Simulation summary

One He atom in amorphous Al3O3N (at one cell's lowest site, centred 2.54 Å from the nearest atom of the undisturbed glass, closest contact He to O 2.57 Å, at rest) was studied in r²SCAN+rVV10 (remark: a learned potential made the glass), where its Bader effective charge of helium equals -0.02 e, its displacement of the most displaced atom of the amorphous host equals 0.05 Å and its host strain energy equals 0.01 eV.
One He atom in fluorosilicate glass (SiOF) with 7 atomic percent fluorine (model composition Si$_{36}$F$_8$O$_{68}$) (transition-state structure in the ring of 8 Si and 8 O forming one cell's limiting constriction, whose centre lies 2.41 Å from the nearest atom of the undistorted network, shortest contact 2.52 Å from guest He to host O) was studied in r²SCAN+rVV10 (remark: the glass is a bond-switching model), where its Bader effective charge of helium equals -0.01 e, its displacement of the most displaced atom of the amorphous host equals 0.12 Å and its host strain energy equals 0.02 eV.
One He atom in a-BN (sp²) (transition-state structure in the ring of 7 B and 7 N forming one cell's limiting constriction, whose centre lies 2.01 Å from the nearest atom of the undistorted network, shortest contact 2.16 Å from guest He to host N) was studied in r²SCAN+rVV10 (remark: the glass is a bond-switching model), where its Bader effective charge of helium equals -0.05 e, its displacement of the most displaced atom of the amorphous host equals 0.19 Å and its host strain energy equals 0.20 eV.
The He interstitial at an extrinsic (111) SF in GaAs (space group F-43m) (charge state 0) was studied in r²SCAN (VASP), where its q$_{Bader}$(He) at the lowest-energy site in or beside the fault equals -0.1 e, its d$_{min}$(He–Ga) at the lowest-energy site in or beside the fault equals 2.608 Å, its Bader charge of He far from the fault equals -0.1 e, its d$_{min}$(He–Ga) far from the fault equals 2.503 Å and its relaxation volume Ω$_{rel}$ in the bulk-like region distant from the fault equals 4.1 Å³.
Within r²SCAN+rVV10, one He atom in normal-density SiO$_2$ continuous random network generated by bond switching (at rest in the deepest energy well of a single cell, centered 2.93 Å from the closest atom of the undisturbed matrix, with a closest contact of 2.94 Å between He and O) (remark: the glass is a bond-switching model) is found to have a Bader effective charge of helium of -0.01 e, a displacement of the most displaced atom of the amorphous host of 0.01 Å and a host strain energy of 0.00 eV.
Within r²SCAN+rVV10, one He atom in Si$_{32}$C$_{16}$O$_{48}$H$_{32}$ model of organosilicate glass (SiCOH) in which one bridge in four is CH$_2$ (at rest in the deepest energy well of a single cell, centered 3.18 Å from the closest atom of the undisturbed matrix, with a closest contact of 3.17 Å between He and O) (remark: the glass is a bond-switching model) is found to have a Bader effective charge of helium of 0.00 e, a displacement of the most displaced atom of the amorphous host of 0.02 Å and a host strain energy of 0.00 eV.
One He atom in Zr$_2$Al$_2$O$_7$ (amorphous) (at rest in the deepest energy well of a single cell, centered 2.55 Å from the closest atom of the undisturbed matrix, with a closest contact of 2.57 Å between He and O) was studied in r²SCAN+rVV10 (remark: a learned potential made the glass), where its Bader effective charge of helium equals -0.03 e, its displacement of the most displaced atom of the amorphous host equals 0.03 Å and its host strain energy equals 0.01 eV.
Within r²SCAN+rVV10, one He atom in InGaZnO$_4$ (amorphous) (at rest in the deepest energy well of a single cell, centered 2.2 Å from the closest atom of the undisturbed matrix, with a closest contact of 2.32 Å between He and O) (remark: a learned potential made the glass) is found to have a Bader effective charge of helium of -0.04 e, a displacement of the most displaced atom of the amorphous host of 0.13 Å and a host strain energy of 0.04 eV.
One He atom in Nb$_2$O$_5$ (amorphous) (at rest in the deepest energy well of a single cell, centered 2.78 Å from the closest atom of the undisturbed matrix, with a closest contact of 2.81 Å between He and O) was studied in r²SCAN+rVV10 (remark: a learned potential made the glass), where its Bader effective charge of helium equals -0.01 e, its displacement of the most displaced atom of the amorphous host equals 0.03 Å and its host strain energy equals 0.00 eV.
Within r²SCAN+rVV10, one He atom in AlN (amorphous) (at rest in the deepest energy well of a single cell, centered 2.47 Å from the closest atom of the undisturbed matrix, with a closest contact of 2.49 Å between He and Al) (remark: a learned potential made the glass) is found to have a Bader effective charge of helium of -0.05 e, a displacement of the most displaced atom of the amorphous host of 0.03 Å and a host strain energy of 0.01 eV.
One He atom in hydrogenated amorphous silicon carbon nitride (SiCN:H) with 21 at.% H (model composition Si$_{46}$N$_{32}$C$_{26}$H$_{28}$) (at rest in the deepest energy well of a single cell, centered 2.52 Å from the closest atom of the undisturbed matrix, with a closest contact of 2.52 Å between He and H) was studied in r²SCAN+rVV10 (remark: the glass is a bond-switching model), where its Bader effective charge of helium equals -0.01 e, its displacement of the most displaced atom of the amorphous host equals 0.02 Å and its host strain energy equals 0.00 eV.
Within r²SCAN+rVV10, one He atom in a-SiC:H (42 at.% H, Si$_{40}$C$_{44}$H$_{60}$) (at rest in the deepest energy well of a single cell, centered 2.89 Å from the closest atom of the undisturbed matrix, with a closest contact of 2.89 Å between He and H) (remark: the glass is a bond-switching model) is found to have a Bader effective charge of helium of -0.01 e, a displacement of the most displaced atom of the amorphous host of 0.01 Å and a host strain energy of 0.00 eV.
Within r²SCAN+rVV10, one He atom in Si$_2$N$_2$O (amorphous) (at rest in the deepest energy well of a single cell, centered 2.75 Å from the closest atom of the undisturbed matrix, with a closest contact of 2.76 Å between He and O) (remark: a learned potential made the glass) is found to have a Bader effective charge of helium of -0.02 e, a displacement of the most displaced atom of the amorphous host of 0.02 Å and a host strain energy of 0.00 eV.
Within r²SCAN+rVV10, one He atom in HfO$_2$ (amorphous) (at rest in the deepest energy well of a single cell, centered 2.13 Å from the closest atom of the undisturbed matrix, with a closest contact of 2.24 Å between He and O) (remark: a learned potential made the glass) is found to have a Bader effective charge of helium of -0.04 e, a displacement of the most displaced atom of the amorphous host of 0.13 Å and a host strain energy of 0.06 eV.